Simulation summary

* the gas-phase protolysis Ga(OH)F2 + H2O → Ga(OH)2F + HF: ωB97X-D3(BJ) bond length r(Ga–F) (reactant 1, reacting bond) 1.73 Å, Mayer bond order of the reacting Ga-F bond in the first reactant 1.04, Hirshfeld atomic charge on gallium in reactant 1 0.78 e, separation between the H and O atoms of the second reactant's reacting bond 0.96 Å, Mayer's bond order for the reacting hydrogen-oxygen bond in the second-listed reactant 1.00